Simulation summary

Crystal  Symmetry  Case  Functional  Magnetization M [μB per atom]
monoclinic OsS2Br12  C2/m, monoclinic  under 1.5 GPa pressure  MS0  0.13